r2SCAN+rVV10 gives the reaction O-Fe(iPr-amd)* + H2 → O-FeH* + HiPr-amd (co-reactant's ligand exchange; following O-H* + Fe(iPr-amd)2 → O-Fe(iPr-amd)* + HiPr-amd; the grafted Fe is bonded to one O and one OH of the surface; iPr-amd = N,N'-diisopropylacetamidinato) on α-cristobalite SiO2(101) with 4.9 single silanols per nm² (1.63 nm² cell) (remark: not checked against measurements) an adsorption energy before reaction (negative if bound) of -0.08 eV, a reaction energy (from the separated reactants to the separated products) of 1.42 eV, a reaction energy (from the separated reactants to the adsorbed products, before desorption) of -0.27 eV and a desorption energy of the gaseous product of 1.69 eV.

rev-vdW-DF2//r2SCAN+rVV10 predicts that the reaction SiH2I2 → SiH2I* + I* (dissociative adsorption) on Si(100)-p(2×2) buckled-dimer surface, adsorbate-free (1.18 nm² cell) (remark: not checked against measurements) has an adsorption energy before reaction (negative if bound) of -0.88 eV and a reaction energy (from the separated reactants to the product) of -2.93 eV.

RPBE//r2SCAN+rVV10 gives the reaction O-H* + AlCl3 → O-AlCl2* + HCl (first ligand exchange) on hydroxylated monoclinic-phase ZrO2(-111) at 4.5 bridging OH per nm² (1.33 nm² cell) (remark: not checked against measurements; includes a rearrangement of the surface) an adsorption energy before reaction (negative if bound) of -2.04 eV.

RPBE//r2SCAN+rVV10 predicts that the etch step (*O)Si(OH)3 + H2O(g) → *OH + Si(OH)4(g) (H2O breaking the last Si-O back bond; once the site has reacted with 2 H2O) on amorphous Si2N2O with surface concentrations [NH2] = 1.7 nm⁻², [OH] = 3.4 nm⁻² and [NH] = 3.4 nm⁻² (at the Si that starts bonded to O at 1.62, O at 1.62, O at 1.63 and O at 1.63 Å, whose 1.62 Å bond breaks, 1.18 nm² cell) (remark: not checked against measurements; one patch of a glass that a learned potential made; one site of one small amorphous model; the surface is metastable, as it has a lower form) has an adsorption energy before reaction (negative if bound) of -0.15 eV.

r2SCAN+rVV10 predicts that the ligand transfer F* + HBr → Br* + HF, which hands Br to a top In atom (originally bonded to 6 F) on (01-12) surface of InF3 (1.17 nm² cell) (remark: not checked against measurements) has an adsorption energy before reaction (negative if bound) of -0.42 eV, a reaction energy (from the separated reactants to the separated products) of -0.50 eV, a reaction energy (from the separated reactants to the adsorbed products, before desorption) of -1.15 eV and a desorption energy of the gaseous product of 0.65 eV.

ωB97M-V//r2SCAN+rVV10 gives the reaction O-H* + SiH(NMe2)3 → O-SiH(NMe2)2* + HNMe2 (first ligand exchange) on monoclinic HfO2(-111), hydroxylated with 2.3 nm⁻² terminal OH, 2.3 nm⁻² bridging OH and 2.3 nm⁻² H2O (1.31 nm² cell) (remark: not checked against measurements) an adsorption energy before reaction (negative if bound) of -0.91 eV, a reaction energy (from the separated reactants to the separated products) of -1.03 eV, a reaction energy (from the separated reactants to the separated products, at the best site found) of -1.50 eV, a reaction energy (from the separated reactants to the adsorbed products, before desorption) of -1.62 eV and a desorption energy of the gaseous product of 0.60 eV.

rev-vdW-DF2//r2SCAN+rVV10 gives the etch step (*Ge)Ge(OH)3 + HF(g) → *GeH + GeF(OH)3(g) (HF breaking the last Ge-Ge back bond) on slab of Ge(111) whose top-layer atoms are each capped with one H (1.25 nm² cell) (remark: not checked against measurements) an adsorption energy before reaction (negative if bound) of -0.59 eV, a reaction energy (from the separated reactants to the separated products) of 0.23 eV, a reaction energy (from the separated reactants to the adsorbed products, before desorption) of -0.02 eV and a desorption energy of the gaseous product of 0.24 eV.

rev-vdW-DF2//r2SCAN+rVV10 predicts that the reaction Zn(CH3)2(g) → ZnCH3* + CH3* (dissociative adsorption; ZnCH3 goes to the As atom and CH3 to the In atom) at two bonded surface atoms (bare In and bare As) on clean InAs (110) facet (1.57 nm² cell) (remark: not checked against measurements) has an adsorption energy before reaction (negative if bound) of -0.54 eV and a reaction energy (from the separated reactants to the product) of -0.83 eV.

ωB97M-V//r2SCAN+rVV10 predicts that the reaction SiH2Cl2(g) + Cl* → H* + SiHCl3(g) (exchange with a surface group; the two bonds swap partners) at a surface Sn atom next to Ge on Cl-covered Ge(001)-2×1 (2.56 nm² cell) (remark: not checked against measurements) has an adsorption energy before reaction (negative if bound) of -0.33 eV, a reaction energy (from the separated reactants to the separated products) of -0.20 eV, a reaction energy (from the separated reactants to the adsorbed products, before desorption) of -0.57 eV and a desorption energy of the gaseous product of 0.37 eV.

ωB97M-V//r2SCAN+rVV10 predicts that the reaction Ga(C2H5)3(g) → Ga(C2H5)2* + C2H5* (dissociative adsorption; Ga(C2H5)2 goes to the N atom and C2H5 to the Al atom) at two top atoms that face each other across a trough (bare Al and bare N) on clean AlN (10-10) facet (1.23 nm² cell) (remark: not checked against measurements) has an adsorption energy before reaction (negative if bound) of -2.72 eV and a reaction energy (from the separated reactants to the product) of -2.42 eV.

HSE06-D3(BJ)//r2SCAN+rVV10 predicts that the etch step SOCl2(g) → Cl (on 2 La) + SOCl (on 1 La and 1 O), with the surface's La-O formed (SOCl2 breaking its S-Cl bond) on bare hexagonal La2O3(0001) (1.20 nm² cell) (remark: not checked against measurements; the adsorbed state is a chemically bound adduct; the path starts from an adduct) has an adsorption energy before reaction (negative if bound) of -1.16 eV.

RPBE//r2SCAN+rVV10 gives the ligand transfer F* + BBr3 → Br* + BFBr2, which hands Br to a top Hf atom (originally bonded to 6 F) on a-HfF4 (1.39 nm² cell) (remark: not checked against measurements; one site of one small amorphous model) an adsorption energy before reaction (negative if bound) of 0.57 eV, a reaction energy (from the separated reactants to the separated products) of -0.40 eV, a reaction energy (from the separated reactants to the adsorbed products, before desorption) of 0.34 eV and a desorption energy of the gaseous product of -0.73 eV.

ωB97M-V//r2SCAN+rVV10 predicts that the reaction N-H* + Co(iPr-amd)2 → N-Co(iPr-amd)* + HiPr-amd (first ligand exchange; iPr-amd = N,N'-diisopropylacetamidinato) on β-Si3N4(0001) with 6.0 NH2 and 6.0 NH per nm² (1.50 nm² cell) (remark: not checked against measurements; a structure isn't fully relaxed) has an adsorption energy before reaction (negative if bound) of -1.07 eV, a reaction energy (from the separated reactants to the separated products) of 0.35 eV, a reaction energy (from the separated reactants to the separated products, at the best site found) of 0.00 eV and a reaction energy (from the separated reactants to the adsorbed products, before desorption) of -0.77 eV.

HSE06-D3(BJ)//r2SCAN+rVV10 predicts that the reaction OH* + N2H4 → NHNH2* + H2O (surface group's replacement) on hydroxylated bixbyite In2O3(111), with 3.4 bridging OH per nm² (1.78 nm² cell) (remark: not checked against measurements) has an adsorption energy before reaction (negative if bound) of -1.35 eV, a reaction energy (from the separated reactants to the separated products) of -0.35 eV, a reaction energy (from the separated reactants to the adsorbed products, before desorption) of -1.00 eV and a desorption energy of the gaseous product of 0.65 eV.

HSE06-D3(BJ)//r2SCAN+rVV10 with a ωB97M-V cluster correction gives the etch step (*C)2(*CH)CH + HF(g) → (*C)2CHF + *CH2 (HF breaking the C-C dimer bond) on H-terminated diamond(100)-(2×1), one H per dimer atom (1.01 nm² cell) (remark: not checked against measurements) an adsorption energy before reaction (negative if bound) of -0.13 eV and a reaction energy (from the separated reactants to the product) of 1.50 eV.

ωB97M-V//r2SCAN+rVV10 predicts that the ligand transfer F* + SiCl4 → Cl* + SiFCl3, which hands Cl to a top Ga atom (originally bonded to 5 F; already with 2 Cl in place of as many F) on GaF3(01-12) at its fivefold site (2.01 nm² cell) (remark: not checked against measurements) has an adsorption energy before reaction (negative if bound) of -0.72 eV.